Calculated properties

Q: What does DFT (r2SCAN) give for MgInCrS4 (space group Imma)?
A: The net magnetic moment is 0.00 μB/atom.

Q: What does r2SCAN+rVV10 give for OsOCl4 (space group P21/c, monoclinic)?
A: The nearest neighbours (Os–O) is 1.65 Å and the nearest neighbours (Os–Cl) is 2.25 Å.

Task: estimate the r2SCAN+rVV10 result for BaPb2SnBr8 (space group P2/m).
Answer: electron density of states mass 1.3 m_e, effective density of conduction states at 300 K 3.6e+19 per cm³, distance to the next conduction band 0.24 eV, hole mass 0.92 m_e, hole density of states mass 1.1 m_e and effective density of valence states at 300 K 2.9e+19 per cm³

Task: estimate the DFT (r2SCAN) result for KZn2AcF8 (potassium zinc actinium fluoride) (space group I-4, tetragonal).
Answer: hole mass (in the ab plane) 37 m_e and hole mass (along c) 30 m_e